First-principles data

Formula & System & Functional & Remark & Result \\
\hline
O vacancy near the a-Al2O3/ZnO(11-20) interface & 2.3 Å into the ZnO from interface 1, total charge 0, reaction: the O vacancy + H2 → 2 H on its cations & HISS & one path at one site in one model; not checked against measurements & energy change from the isolated neutral site and gaseous H2 to the initial state 1.83 eV; final-state energy, E_FS, with the bare neutral site and H2 in the gas phase as the energy zero 0.44 eV \\
vacant O site near the boundary between non-crystalline Hf0.5Zr0.5O2 and non-crystalline SiO2 & 1.2 Å into the amorphous Hf0.5Zr0.5O2 from interface 1, total charge 0, reaction: the O vacancy + H2 → 2 H on its cations & r2SCAN+rVV10 & one path at one site in one model; the H2 is bound to the site; the start differs between HSE06 and r2SCAN; not checked against measurements & energy change from the isolated neutral site and gaseous H2 to the initial state 0.38 eV \\
regular La-O bond near the a-La2O3/a-HfO2 interface & 0.9 Å into the amorphous HfO2 from interface 1, total charge 0, reaction: La-O + H2 → La-H + H-O & RPBE & one path at one site in one model; the H2 is bound to the site; not checked against measurements & energy change from the isolated neutral site and gaseous H2 to the initial state 1.63 eV; apparent activation energy relative to the separated neutral site and gas-phase H2 2.08 eV; final-state energy, E_FS, with the bare neutral site and H2 in the gas phase as the energy zero 1.82 eV \\